Computed values

At the r2SCAN level, the (010) surface of TiTa4W3 in Pmmm (ending in TiTa2W over Ta2W2) shows a vacuum work function of 4.7 eV.

At the r2SCAN level, a (01-12) slab of SrSc3B4O12 in R32 (terminated by half a plane of O over ScB, half a plane of O and O) shows a vacuum work function of 6.1 eV.

At the r2SCAN level, a (10-11) slab of rhombohedral B13C2 (terminated by half a plane of B over C) shows a vacuum work function of 5.0 eV.

According to r2SCAN, a (100) slab of V4O9 in Pnma (terminated by O over V, O and O) has a vacuum work function of 6.4 eV.

According to r2SCAN, a (11-1) slab of Cu2LuO4 in C2/c (terminated by O over LuO) has a vacuum work function of 4.9 eV.

According to r2SCAN, a (100) slab of Ga2Co3Fe in P4/mmm (terminated by FeGa2 over 3 Co) has a vacuum work function of 4.0 eV.

At the r2SCAN level, a (210) slab of Al3Y5C4 in P4/mbm (terminated by YC over Al) shows a vacuum work function of 3.1 eV.

According to r2SCAN, a (0001) slab of CuNiSb2 in P-3m1 (terminated by Cu over Sb) has a vacuum work function of 3.8 eV.

At the r2SCAN level, a (010) slab of orthorhombic perovskite calcium ruthenium trioxide (terminated by CaO over O) shows a vacuum work function of 2.5 eV.

According to r2SCAN, a (001) slab of In5Ag2Mg4 in P2/m (terminated by In over Ag) has a vacuum work function of 4.1 eV.

At the r2SCAN level, a (100) slab of InRuEr2 in P4/mmm (terminated by 2 Er over RuIn) shows a vacuum work function of 3.0 eV.

At the r2SCAN level, the (10-10) surface of CePt2B in P6222 (ending in half a plane of Pt over CeB) shows a vacuum work function of 3.6 eV.